tetragonal SnGa2PdCa (#107)
functional: PET-OMat-S (machine-learned potential)
elastic constant C44: 24.89 GPa
Poisson's ratio (Hill average): 0.345
longitudinal speed of sound in a polycrystal: 3.771 km/s
transverse speed of sound in a polycrystal: 1.835 km/s
elastic Debye temperature: 219.3 K

TiRh4 (I4/m)
functional: PET-MAD-S 1.6 (machine-learned potential)
elastic constant C44: 142.4 GPa
Poisson's ratio (Hill average): 0.290
longitudinal speed of sound in a polycrystal: 5.665 km/s
transverse speed of sound in a polycrystal: 3.079 km/s
elastic Debye temperature: 423.4 K

cubic Co7Ti (#225)
functional: PBEsol
elastic constant C44: 152.8 GPa
largest spin moment on one atom: 1.462 μB
Poisson's ratio (Hill average): 0.295
longitudinal speed of sound in a polycrystal: 6.345 km/s
transverse speed of sound in a polycrystal: 3.420 km/s
elastic Debye temperature: 514.7 K

tetragonal InGd3O (#115)
functional: PBEsol
elastic constant C44: 48.17 GPa
highest zone-centre vibration of the computed cell: 391.1 cm⁻¹
largest spin moment on one atom: 6.921 μB
Poisson's ratio (Hill average): 0.247
longitudinal speed of sound in a polycrystal: 4.064 km/s
transverse speed of sound in a polycrystal: 2.356 km/s

trigonal Ga2Pd2MgCa (#164)
functional: PET-OMAD-S (machine-learned potential)
elastic constant C44: 24.65 GPa
Poisson's ratio (Hill average): 0.319
longitudinal speed of sound in a polycrystal: 4.088 km/s
transverse speed of sound in a polycrystal: 2.107 km/s
elastic Debye temperature: 264.6 K

La3InCu4O8 (R-3m)
functional: PET-OMAD-S (machine-learned potential)
elastic constant C44: 28.38 GPa
highest zone-centre vibration of the computed cell: 663.1 cm⁻¹
energy of mixing from LaCuO2 and InCuO2 in the R-3m structure: 30.05 meV/atom
Poisson's ratio (Hill average): 0.411
longitudinal speed of sound in a polycrystal: 5.614 km/s
transverse speed of sound in a polycrystal: 2.186 km/s

trigonal Al4In2N3As3 (#156)
functional: MACE-MPA-0 (machine-learned potential)
elastic constant C44: 31.68 GPa
Poisson's ratio (Hill average): 0.350
longitudinal speed of sound in a polycrystal: 5.295 km/s
transverse speed of sound in a polycrystal: 2.546 km/s
elastic Debye temperature: 323.8 K

tetragonal SnOsBe (#107)
functional: PBEsol
elastic constant C44: 127.1 GPa
Poisson's ratio (Hill average): 0.226
longitudinal speed of sound in a polycrystal: 5.182 km/s
transverse speed of sound in a polycrystal: 3.084 km/s
elastic Debye temperature: 419.2 K

rhombohedral Ga2Al3As5 (#160)
functional: MACE-MPA-0 (machine-learned potential)
elastic constant C44: 29.57 GPa
Poisson's ratio (Hill average): 0.304
Vickers hardness (empirical estimate): 5.206 GPa
longitudinal speed of sound in a polycrystal: 5.399 km/s
transverse speed of sound in a polycrystal: 2.863 km/s
elastic Debye temperature: 332.6 K

GdTmIn (P63/mmc)
functional: PET-OMat-S (machine-learned potential)
elastic constant C44: 27.61 GPa
highest zone-centre vibration of the computed cell: 134.9 cm⁻¹
energy of mixing from Tm2In and Gd2In in the P63/mmc structure: 11.06 meV/atom
Poisson's ratio (Hill average): 0.277
longitudinal speed of sound in a polycrystal: 3.139 km/s
transverse speed of sound in a polycrystal: 1.744 km/s

hexagonal Zn3Ti4 (#191)
functional: SevenNet-0 (machine-learned potential)
elastic constant C44: 24.52 GPa
Poisson's ratio (Hill average): 0.404
longitudinal speed of sound in a polycrystal: 4.892 km/s
transverse speed of sound in a polycrystal: 1.966 km/s
elastic Debye temperature: 266.7 K

RhSn2 (Fm-3m)
functional: HSE06
elastic constant C44: 31.75 GPa
Poisson's ratio (Hill average): 0.368
longitudinal speed of sound in a polycrystal: 4.271 km/s
transverse speed of sound in a polycrystal: 1.950 km/s
elastic Debye temperature: 237.2 K

trigonal Sn2AgPd2 (#156)
functional: PET-OMat-S (machine-learned potential)
elastic constant C44: 22.58 GPa
Poisson's ratio (Hill average): 0.377
longitudinal speed of sound in a polycrystal: 3.768 km/s
transverse speed of sound in a polycrystal: 1.673 km/s
elastic Debye temperature: 206.6 K

tetragonal Ga2CuZr (#129)
functional: MACE-MPA-0 (machine-learned potential)
elastic constant C44: 52.13 GPa
Poisson's ratio (Hill average): 0.285
longitudinal speed of sound in a polycrystal: 4.943 km/s
transverse speed of sound in a polycrystal: 2.711 km/s
elastic Debye temperature: 351.2 K

tetragonal TiWGeSi3 (#123)
functional: PET-OMAD-S (machine-learned potential)
elastic constant C44: 147.8 GPa
Poisson's ratio (Hill average): 0.224
longitudinal speed of sound in a polycrystal: 6.343 km/s
transverse speed of sound in a polycrystal: 3.782 km/s
elastic Debye temperature: 517.1 K

tetragonal CuCaCN (#129)
functional: MACE-MPA-0 (machine-learned potential)
elastic constant C44: 63.38 GPa
Poisson's ratio (Hill average): 0.282
longitudinal speed of sound in a polycrystal: 6.579 km/s
transverse speed of sound in a polycrystal: 3.626 km/s
elastic Debye temperature: 526.7 K

BaBe2P2 (P-3m1)
functional: PBEsol
elastic constant C44: 28.88 GPa
Poisson's ratio (Hill average): 0.276
longitudinal speed of sound in a polycrystal: 5.625 km/s
transverse speed of sound in a polycrystal: 3.131 km/s
elastic Debye temperature: 394.1 K

trigonal RuVNbC (#164)
functional: MACE-MPA-0 (machine-learned potential)
elastic constant C44: 48.91 GPa
Poisson's ratio (Hill average): 0.354
longitudinal speed of sound in a polycrystal: 6.208 km/s
transverse speed of sound in a polycrystal: 2.949 km/s
elastic Debye temperature: 421.4 K

Na2TlInF6 (R3)
functional: SevenNet-0 (machine-learned potential)
elastic constant C44: 11.81 GPa
Poisson's ratio (Hill average): 0.318
longitudinal speed of sound in a polycrystal: 3.079 km/s
transverse speed of sound in a polycrystal: 1.591 km/s
elastic Debye temperature: 206.3 K

hexagonal ZnLuMg (#189)
functional: PET-OMat-S (machine-learned potential)
elastic constant C44: 47.37 GPa
Poisson's ratio (Hill average): 0.340
longitudinal speed of sound in a polycrystal: 3.435 km/s
transverse speed of sound in a polycrystal: 1.690 km/s
elastic Debye temperature: 202.7 K

rhombohedral NiZrSi4 (#166)
functional: PET-OMat-S (machine-learned potential)
elastic constant C44: 75.46 GPa
Poisson's ratio (Hill average): 0.279
longitudinal speed of sound in a polycrystal: 6.703 km/s
transverse speed of sound in a polycrystal: 3.713 km/s
elastic Debye temperature: 489.9 K

tetragonal NbSi5Mo2Ru4 (#139)
functional: PET-OMAD-S (machine-learned potential)
elastic constant C44: 102.1 GPa
Poisson's ratio (Hill average): 0.328
longitudinal speed of sound in a polycrystal: 6.566 km/s
transverse speed of sound in a polycrystal: 3.322 km/s
elastic Debye temperature: 468.2 K

rhombohedral LiSiNO (#160)
functional: SevenNet-l3i5 (machine-learned potential)
elastic constant C44: 38.63 GPa
Poisson's ratio (Hill average): 0.254
longitudinal speed of sound in a polycrystal: 8.841 km/s
transverse speed of sound in a polycrystal: 5.076 km/s
elastic Debye temperature: 787.0 K

Lu3Al (Pm-3m)
functional: PBEsol
elastic constant C44: 50.70 GPa
Poisson's ratio (Hill average): 0.207
longitudinal speed of sound in a polycrystal: 3.507 km/s
transverse speed of sound in a polycrystal: 2.132 km/s
elastic Debye temperature: 243.5 K